DFT results

HSE06 hybrid DFT gives a Ge vacancy near the SiO2/Si0.5Ge0.5(001) interface (Si0.5Ge0.5 strained to Si) (in the Si0.5Ge0.5, 2.0 Å away from interface 2, site bonded to 1 germanium and 3 silicon atoms) (remark: one site in one model; a nearby site is lower; a lower state of another sort isn't counted; the defect moves or rebonds away from this site; includes a wider rearrangement of the stack; not converged with the cell's size; this method missed its lab check) an effective correlation energy U for defect charge q = -1 of -0.23 eV. HSE06 hybrid DFT gives interstitial oxygen close to the interface between HfO2 and GaN(0001) (d = 4.4 Å into a-HfO2 from interface 2 (GaN N face (000-1) / HfO2), 3×Hf + 1×O in the 0 state, 4×Hf in the -2 state) (remark: one site in one model; includes a wider rearrangement of the stack; not converged with the cell's size; this method missed its lab check) an effective correlation energy U for defect charge q = -1 of -0.76 eV. r2SCAN meta-GGA gives the C vacancy near the interface of a SiO2 layer on 4H-SiC(1-100) (on the 4H-SiC side, 2.1 Å from interface 2, site with 4 Si nearest neighbors) (remark: one site in one model; the same calculation in HSE06 missed its lab check) an effective correlation energy U for defect charge q = -1 of 0.34 eV. r2SCAN meta-GGA predicts that an As vacancy near the Al2O3/Ga-terminated GaAs(001) interface (1.7 Å into the GaAs from interface 1, the upper cation-terminated (001) face of GaAs against Al2O3, site bonded to 4 Ga) (remark: one site in one model; the defect moves or rebonds away from this site; includes a wider rearrangement of the stack; a lower state of another sort isn't counted; not converged with the cell's size; the same calculation in HSE06 missed its lab check) has an effective correlation energy U for defect charge q = +2 of 0.57 eV, an effective correlation energy U for defect charge q = +1 of 0.86 eV and an effective correlation energy U for defect charge q = 0 of 0.02 eV. HSE06 hybrid DFT predicts that V_In close to the interface of Al2O3 and In-terminated InP(001) (6.5 Å into the InP from interface 1, the upper cation-terminated (001) face of InP against Al2O3, site bonded to 4 P) (remark: one site in one model; the defect moves or rebonds away from this site; not converged with the cell's size; this method missed its lab check) has an effective correlation energy U for defect charge q = 0 of 0.04 eV. HISS predicts that O-vacancy defect near the interface between HfO2 and Ge(001) (0.2 Å into the amorphous HfO2 from interface 2, the lower (001) face of Ge against HfO2, at a site bonded to 2 Ge + 1 Hf) (remark: one site in one model; includes a wider rearrangement of the stack; the same calculation in HSE06 missed its lab check) has an effective correlation energy U for defect charge q = -1 of -0.83 eV. HISS predicts that a Ga vacancy near the interface of SiO2 on the polar faces of GaN (1.2 Å into GaN from interface 2, N-polarity (000-1) face of GaN touching SiO2, 4 bonds to N) (remark: one site in one model; the defect moves or rebonds away from this site; includes a wider rearrangement of the stack; not converged with the cell's size; the same calculation in HSE06 missed its lab check) has an effective correlation energy U for defect charge q = 0 of 1.05 eV and an effective correlation energy U for defect charge q = -1 of -0.68 eV. HSE06 hybrid DFT gives W on Si's site near the interface of SiO2 on Si(001) (model 3) (1.4 Å deep in the a-SiO2 layer measured from interface 2, bonded to 4 O) (remark: one site in one model; a lower electronic state wasn't relaxed; not converged with the cell's size; this method missed its lab check) an effective correlation energy U for defect charge q = +1 of 1.00 eV. HISS predicts that O_i defect in amorphous In-Ga oxide, cation ratio In:Ga = 3:1 (site whose q = 0 relaxed structure is a peroxide, cation distances 2.04 Å (Ga) and 2.14 Å (In) for one O, 2.16, 2.32 and 2.40 Å (all In) for the other) (remark: a learned potential made the glass; not checked against measurements, and a related check on crystals missed; a single hole may be bound too weakly; one site in one model; includes a lasting rearrangement of the glass) has a correlation energy U including structural relaxation of -1.26 eV. HSE06+D3(BJ) predicts that a W vacancy near the interface of amorphous HfO2 on monolayer WSe2 (3.2 Å into the monolayer WSe2 from interface 1, at a site bonded to 6 Se) (remark: one site in one model; the carrier is trapped on other atoms nearby; not converged with the cell's size; a broken-symmetry spin state; this method missed its lab check) has an effective correlation energy U for defect charge q = -3 of -0.29 eV. HISS predicts that arsenic vacancy (V_As) in the vicinity of the HfO2/GaAs(110) interface (d = 3.1 Å from interface 1 on the GaAs side, upper GaAs (110) face contacting HfO2, 4×Ga coordination) (remark: one site in one model; the defect moves or rebonds away from this site; not converged with the cell's size; the same calculation in HSE06 missed its lab check) has an effective correlation energy U for defect charge q = -2 of -0.66 eV. r2SCAN meta-GGA gives interstitial O near the interface of amorphous HfO2 on amorphous In3GaZn2O8 (1.0 Å into the amorphous HfO2 from interface 1, bonded to 2 Hf + 1 O + 1 Zn at charge +2, bonded to 1 Hf + 1 In + 1 Zn at charge -2) (remark: one site in one model; the same calculation in HSE06 missed its lab check) an effective correlation energy U for defect charge q = 0 of 0.61 eV and an effective correlation energy U for defect charge q = -1 of -0.36 eV.